DFT results

The etch step (*Ge)GeCl3 + H(g) → *Ge• + GeHCl3(g) (H• breaking the last Ge-Ge back bond; once the site has reacted with 2 Cl2) on Ge(100)-(2×1), with one Cl on each dimer atom (1.28 nm² cell) was studied in r2SCAN+rVV10 (remark: not checked against measurements; includes the strain of a crowded layer), where its E_ads before reaction (negative = bound) equals -0.06 eV, its reaction energy from the separated reactants to the separated products equals -2.79 eV, its energy of reaction from the isolated reactants to the adsorbed products, without desorption equals -3.11 eV and its desorption energy of the volatile product equals 0.32 eV.
Within HSE06-D3(BJ)//r2SCAN+rVV10, the reaction O-SiH2(NHtBu)* + H2O → O-SiH2(OH)* + tBuNH2 (co-reactant's ligand exchange; following O-H* + SiH2(NHtBu)2 → O-SiH2(NHtBu)* + tBuNH2; the grafted Si is bonded to one O of the surface) on α-cristobalite SiO2(101) with 4.9 single silanols per nm² (1.63 nm² cell) (remark: not checked against measurements) is found to have an E_ads before reaction (negative = bound) of -0.75 eV, a reaction energy from separated reactants to separated products of -0.27 eV, an energy of reaction from isolated reactants to adsorbed products, before any product desorbs of -1.17 eV and a desorption energy of the gas-phase product of 0.90 eV.
The reaction SiH4(g) → SiH3* + H* (dissociative adsorption) at the two atoms of one dimer (bare Ge and bare Ge) on bare Si₀.₅Ge₀.₅(001)-2×1 surface, epitaxially strained to silicon (−2.0%) (surface supercell of 2.36 nm²) was studied in HSE06-D3(BJ)//r2SCAN+rVV10 (remark: not checked against measurements; one random arrangement of the alloy), where its E_ads before reaction (negative = bound) equals -0.42 eV and its reaction energy relative to the separated reactants equals -1.60 eV.
Within HSE06-D3(BJ)//r2SCAN+rVV10 with a ωB97M-V cluster correction, the etch step (*Si)Si(OH)3 + HCl(g) → *SiH + SiCl(OH)3(g) (HCl breaking the last Si-Si back bond) on hydrogen-terminated silicon (111) with one Si-H bond per top-layer atom (in-plane cell area of 1.15 nm²) (remark: not checked against measurements) is found to have an adsorption energy E_ads before reaction (negative = exothermic) of -0.35 eV, a reaction energy from separated reactants to separated products of -0.75 eV, a ΔE_rxn from isolated reactants to adsorbed products (before desorption) of -1.07 eV and a desorption energy E_des of the volatile product of 0.32 eV.
The ligand transfer F* + Al(CH3)3 → CH3* + AlF(CH3)2, which hands CH3 to a top Zn atom (originally bonded to 4 F and 1 O; already with 1 CH3 in place of as many F; already 4.5 Å from its original site) on (101̄0) surface of fluorinated wurtzite-type ZnO, 11.9 F atoms/nm² (cell area 1.34 nm²) was studied in r2SCAN+rVV10 (remark: not checked against measurements; the surface is metastable, as it has a lower form), where its E_ads before reaction (negative = bound) equals -1.89 eV, its reaction energy from the separated reactants to the separated products equals -0.38 eV, its energy of reaction from the isolated reactants to the adsorbed products, without desorption equals -1.07 eV and its desorption energy of the volatile product equals 0.69 eV.
The reaction SiCl3CH3(g) → SiCl2CH3* + Cl* (dissociative adsorption) at two neighbouring top atoms (bare Si and bare Si) on otherwise hydrogen-covered 4H-SiC(0001) (surface supercell of 0.98 nm²) was studied in rev-vdW-DF2//r2SCAN+rVV10 (remark: not checked against measurements; a structure isn't fully relaxed; its electronic state is in doubt), where its E_ads before reaction (negative = bound) equals -0.33 eV.
Within r2SCAN+rVV10, the reaction Ga(CH3)3(g) → Ga(CH3)2* + CH3* (dissociative adsorption; Ga(CH3)2 goes to the N atom and CH3 to the Ga atom) at two bonded surface atoms (bare Ga and bare N) on bare GaN(101̄0) with an in-plane strain of −3.0% (surface supercell of 1.24 nm²) (remark: not checked against measurements) is found to have an E_ads before reaction (negative = bound) of -1.84 eV and a reaction energy relative to the separated reactants of -2.69 eV.
Within r2SCAN+rVV10, the reaction aniline → NHPh* + H* (dissociative adsorption) on bare Mo(110) surface (surface supercell of 1.12 nm²) (remark: not checked against measurements) is found to have an E_ads before reaction (negative = bound) of -3.47 eV, a reaction energy relative to the separated reactants of -3.52 eV and a reaction energy relative to the separated reactants, product at the best site found of -4.07 eV.
The reaction SiHCl3(g) → SiHCl2* + Cl* (dissociative adsorption) at the two atoms of one dimer (bare Si and bare Si) on hydrogen-covered Si(001)-(2×1) surface, apart from the reaction site, with one antimony atom in the nearest equivalent top-layer site that has no bond to the reaction site (no H on Sb, 2.36 nm² surface cell) was studied in RPBE//r2SCAN+rVV10 (remark: not checked against measurements), where its E_ads before reaction (negative = bound) equals 0.13 eV and its reaction energy relative to the separated reactants equals -1.52 eV.
The ligand transfer F* + Hacac → acac* + HF, which hands acac to a top Ga atom (originally bonded to 5 F) on GaF3(01-12) at its fivefold site (2.01 nm² cell) was studied in RPBE//r2SCAN+rVV10 (remark: not checked against measurements), where its E_ads before reaction (negative = bound) equals -0.79 eV, its reaction energy from the separated reactants to the separated products equals -0.01 eV and its ΔE (separated reactants → separated products, most stable surface structure found) equals -0.17 eV.
Within RPBE//r2SCAN+rVV10, the reaction GeH4(g) → GeH3* + H* (dissociative adsorption) at the two atoms of one dimer (bare Si and bare Si) on clean 2×1-reconstructed Si(001) surface with one Sn atom at the nearest like surface site to which the reaction site is not bonded (surface supercell of 2.36 nm²) (remark: not checked against measurements) is found to have an E_ads before reaction (negative = bound) of 0.02 eV and a reaction energy relative to the separated reactants of -1.74 eV.
The reaction Ge2H6(g) → GeH3* + GeH3* (dissociative adsorption) at the two atoms of one dimer (bare Si and bare Si) on hydrogen-covered Si(001)-(2×1) surface, apart from the reaction site, with one gallium atom in the nearest equivalent top-layer site that has no bond to the reaction site (no H on Ga, 2.36 nm² surface cell) was studied in RPBE//r2SCAN+rVV10 (remark: not checked against measurements), where its E_ads before reaction (negative = bound) equals 0.08 eV and its reaction energy relative to the separated reactants equals -1.88 eV.
The reaction O-H* + Si2Cl6 → O-Si(SiCl3)Cl2* + HCl (first ligand exchange; SiCl3 = trichlorosilyl) on hydroxylated bixbyite In₂O₃(111) (3.4 bridging OH nm⁻²) (surface supercell of 1.78 nm²) was studied in rev-vdW-DF2//r2SCAN+rVV10 (remark: not checked against measurements), where its E_ads before reaction (negative = bound) equals -1.26 eV and its reaction energy for the lowest-energy site found, between separated reactants and separated products equals -0.97 eV.
Within r2SCAN+rVV10, the ligand transfer F* + HBr → Br* + HF, which hands Br to a top Zr atom (originally bonded to 5 F and 3 O) on m-ZrO₂(1̄11) fluorinated to 18.0 F per nm² (cell area 1.33 nm²) (remark: not checked against measurements; the starting site has a lower form; the surface is metastable, as it has a lower form) is found to have an E_ads before reaction (negative = bound) of -0.36 eV.
Within r2SCAN+rVV10, the ligand transfer F* + HCl → Cl* + HF, which hands Cl to a top In atom (originally bonded to 6 F) on InF₃ (011̄2) (cell area 1.17 nm²) (remark: not checked against measurements) is found to have an E_ads before reaction (negative = bound) of -0.40 eV, a reaction energy from the separated reactants to the separated products of -0.31 eV, an energy of reaction from the isolated reactants to the adsorbed products, without desorption of -1.05 eV and a desorption energy of the volatile product of 0.74 eV.
Within RPBE//r2SCAN+rVV10, the etch step (*N)2(*NH)Si(NH2) + HF(g) → (*N)2SiF(NH2)···*NH2 (HF adding across the Si-N back bond (to *NH), with a neighbouring group of the surface as the proton's relay) on β-Si₃N₄(0001) with 6.0 × 10^14 cm⁻² NH₂ and 6.0 × 10^14 cm⁻² NH (cell area 1.50 nm²) (remark: not checked against measurements) is found to have an E_ads before reaction (negative = bound) of -0.50 eV and a reaction energy from the separated reactants to the product of 0.87 eV.
The etch step *NH + HF(g) → F (on 1 Ti) + *NH-H (HF splitting its H-F bond; once the site has reacted with 1 HF) on bare (100) facet of TiN (cell area 1.16 nm²) was studied in rev-vdW-DF2//r2SCAN+rVV10 (remark: not checked against measurements), where its E_ads before reaction (negative = bound) equals -1.08 eV and its reaction energy from the separated reactants to the product equals -0.48 eV.
The etch step *In + *OH + HBr(g) → *In-Br + H2O(g) (HBr turning OH into H2O, with its Br going to In) on OH-terminated a-InGaZnO₄, 6.9 OH/nm² (cell area 1.16 nm²) was studied in ωB97M-V//r2SCAN+rVV10 (remark: not checked against measurements; one patch of a glass that a learned potential made; the surface is metastable, as it has a lower form), where its E_ads before reaction (negative = bound) equals -0.36 eV, its reaction energy from the separated reactants to the separated products equals -1.28 eV, its energy of reaction from the isolated reactants to the adsorbed products, without desorption equals -1.64 eV and its desorption energy of the volatile product equals 0.35 eV.